{"compound": "NiTa3", "space_group": "Pm-3n", "method": "SOGGA", "lowest zone-center optical phonon frequency (negative if imaginary) [1/cm]": 92.97}
{"compound": "TiW3", "space_group": "Cmcm", "method": "r2SCAN", "mass per unit volume [g/cm3]": 15.76, "mean nearest-neighbour (NN) spacing [Å]": 2.726, "unit-cell edge length a [Å]": 6.332, "b-axis lattice constant [Å]": 8.909, "unit cell dimension c [Å]": 4.479, "mean distance between the W site and its first-shell neighbors [Å]": 2.906}
{"compound": "AlFe2Si", "space_group": "P4/mmm", "system": "-2.4% biaxial strain in the (100) plane", "method": "MACE-MPA-0 (machine-learned potential)", "atomic volume [Å^3/atom]": 10.6}
{"compound": "SnRbSb", "space_group": "R3m", "method": "r2SCAN", "mass per unit volume [g/cm3]": 4.585, "mean nearest-neighbour (NN) spacing [Å]": 3.197, "unit-cell edge length a [Å]": 4.429, "unit cell dimension c [Å]": 20.84, "average distance from the Sb site to its 3 nearest neighbors [Å]": 2.925}
{"compound": "TaErBa2O6", "space_group": "Fm-3m", "method": "HSE06", "remark": "doubtful: the run may have ended in a false, metastable or unconverged electronic or spin state", "density of electronic states g(E) within roughly 0.2 eV on either side of the Fermi level [states/eV per atom]": 0.812, "spin polarization near the Fermi level [%]": -100}
{"compound": "L21 AlPd2Zr", "system": "+3% biaxial strain in the (001) plane", "method": "SCAN", "density of electronic states g(E) within roughly 0.2 eV on either side of the Fermi level [states/eV per atom]": 0.627, "⟨vF⟩ [10⁵ m/s]": 4.157, "E_strain [meV per atom]": 11.53, "average in-plane stress (tensile positive) [GPa]": 3.848}
{"compound": "MgCu2In2S5", "space_group": "Cm", "system": "+4.5% biaxial strain in the (010) plane, other dimensions held", "method": "r2SCAN", "E_strain [meV per atom]": 38.78, "average in-plane stress (tensile positive) [GPa]": 5.740}
{"compound": "Al4InAs2P3", "space_group": "R3m", "method": "r2SCAN", "remark": "without LO-TO splitting", "highest optical phonon frequency at Γ [1/cm]": 458}
{"compound": "Sc2Se3", "space_group": "P21/m", "method": "PBEsol", "Debye temperature from elastic wave velocities [K]": 269.5}
{"compound": "Ti2NbGeSi5", "space_group": "C2", "method": "LDA", "density of electronic states g(E) within roughly 0.2 eV on either side of the Fermi level [states/eV per atom]": 0.308}
{"compound": "Nb2TaS6H3", "space_group": "Cm", "method": "HSE06+D3(BJ)", "atomic volume [Å^3/atom]": 14.0}
{"compound": "Be2LiNaSb2", "space_group": "P-3m1", "system": "+1.2% uniaxial strain along [11-20]", "method": "DD-RSH-CAM", "theoretical band gap [eV]": 1.32}
{"compound": "AuCuGa2O4", "space_group": "P-6m2", "system": "at 16 GPa", "method": "r2SCAN", "remark": "without LO-TO splitting", "highest optical phonon frequency at Γ [1/cm]": 819}
{"compound": "CaAgSeBr", "space_group": "R-3m", "method": "rVV10", "directional harmonic mean hole mass ⟨1/mh*⟩⁻¹ [m_0]": 0.686, "arithmetic mean of the Voigt and Reuss shear moduli [GPa]": 13.79, "VRH Young's modulus [GPa]": 35.96, "elastic stiffness c11 [GPa]": 59.42, "elastic stiffness c12 [GPa]": 27.87}
{"compound": "Ir2CoScB2", "space_group": "Cccm", "method": "GAM", "density of electronic states g(E) within roughly 0.4 eV on either side of the Fermi level [states/eV per atom]": 0.485}
{"compound": "Cd5S2Se3", "space_group": "Imm2", "method": "r2SCAN", "remark": "without LO-TO splitting", "highest optical phonon frequency at Γ [1/cm]": 285}